DFT results

Ti<sub>3</sub>TaP<sub>2</sub> in I4mm by GGA-PBEsol → lowest zone-centre optic mode frequency (negative when imaginary) 126.5 cm^-1
germanium carbide in P6<sub>3</sub>/mmc, -3.6% uniaxial deformation along [0001] by DFT-LDA → volume per atom 15.0 Å3/atom
InCoMn in I4mm by PET-OMat-S (machine-learned potential) → volume per atom 15.0 Å3/atom
CdCaPH in P6<sub>3</sub>mc, (0001) in-plane biaxial strain of -1% by DD-RSH-CAM → calculated electronic band gap 1.98 eV
Ni<sub>3</sub>IrTi<sub>4</sub> in R-3m, (0001) in-plane biaxial strain of +0.8% by PET-OMat-S (machine-learned potential) → energy relative to the unstrained structure 1.334 meV atom⁻¹, mean in-plane stress σ<sub>∥</sub> (positive = tensile) 1.911 GPa
AuMn<sub>3</sub>Ti<sub>2</sub> in P6<sub>3</sub>/mmc by GGA-PBEsol → DOS near E<sub>F</sub> (about ±0.4 eV) 1.010 states/eV per atom, Voigt–Reuss–Hill shear modulus 71.20 GPa, isotropic Young's modulus in the Voigt–Reuss–Hill (VRH) scheme 192.5 GPa, elastic stiffness c11 329.7 GPa, elastic stiffness c12 182.2 GPa, elastic stiffness c13 157.3 GPa
VW3 in Immm by SevenNet-l3i5 (machine-learned potential) (remark: without LO-TO splitting) → ω<sub>max</sub>(Γ) 218 cm^-1
Li<sub>3</sub>Ge in Fm-3m by GGA-PBEsol (remark: doubtful) → volume per atom 14.6 Å3/atom
MgLa2 in I4/mmm, at 3 GPa by PET-MAD-S 1.6 (machine-learned potential) → volume per atom 29.9 Å3/atom
PbH<sub>3</sub>Br in Cmc2<sub>1</sub> by r2SCAN-L → directionally averaged hole effective mass (harmonic mean) 1.409 m0
Au<sub>2</sub>PbSiSe<sub>4</sub> in I222 by GGA-PBEsol (remark: doubtful: it relaxed to a cell whose proportions differ from the given one's by over 8%) → average high-frequency dielectric constant 10.50, n<sub>∞</sub> (orientational average) 3.241
Ni<sub>7</sub>PtCoFe<sub>3</sub> in Pmmm, (001) in-plane biaxial strain of +1% by rMS-RPBEl → DOS near E<sub>F</sub> (about ±0.4 eV) 0.635 states/eV per atom, spin polarization near E<sub>F</sub> -50.53 %, largest single-site spin moment (m<sub>max</sub>) 3.046 μ_B
rubidium dibromoiodate in R-3m, +2.4% uniaxial deformation along [0001] by HSE → unit-cell parameter a 5.551 Å, lattice constant c 25.02 Å, crystallographic density D<sub>x</sub> 2.778 g/cm3, mean nearest-neighbour distance 2.912 Å, d<sub>min</sub>(I–first shell) 2.708 Å, maximum distance from I to its first-shell neighbors 2.708 Å; vs expt.: unstrained RbIBr2 (orthorhombic, Pnma): density 3.84 g/cm³
Lu<sub>5</sub>Se<sub>4</sub>O in I4/mmm by HSE → volume per atom 20.8 Å3/atom
CrPtPd6 in P4/mmm by PET-OMat-S (machine-learned potential) → volume per atom 15.1 Å3/atom
MoSe2 in P-6m2, at 2 GPa by rev-vdW-DF2 → volume per atom 20.2 Å3/atom
Ni<sub>4</sub>Ru<sub>2</sub>WNbSi<sub>10</sub> in C2 by r²SCAN → DOS near E<sub>F</sub> (about ±0.4 eV) 0.247 states/eV per atom
TiHfCN in P4/mmm by optB88-vdW → DOS near E<sub>F</sub> (about ±0.2 eV) 0.299 states/eV per atom, Fermi velocity averaged over the Fermi surface 6.622 10⁵ m/s
MnCu<sub>2</sub>SiSSe<sub>3</sub> in Cm by r²SCAN → crystallographic density D<sub>x</sub> 4.787 g/cm3, mean nearest-neighbour distance 2.273 Å, unit-cell parameter a 7.860 Å, lattice parameter b 7.882 Å, lattice constant c 6.623 Å, interaxial angle β in the conventional cell 125.9 degrees
B<sub>2</sub>CSe in I-42d by HSE → calculated E<sub>g</sub> (direct) 1.587 eV, directionally averaged hole effective mass (harmonic mean) 0.331 m0
ZnSnCd<sub>3</sub>Se<sub>5</sub> in R3m by GGA-PBEsol → volume per atom 22.2 Å3/atom
FeAlGe in P4/nmm by HSE → formation energy from the elements 0.13 eV atom⁻¹
Zn<sub>4</sub>CdMgS<sub>6</sub> in P3m1 by WC → directionally averaged hole effective mass (harmonic mean) 0.594 m0
NiN4H6O4 in C2/m by HSE → calculated E<sub>g</sub> (direct) 3.718 eV, 50th-percentile optical transition energy 9.076 eV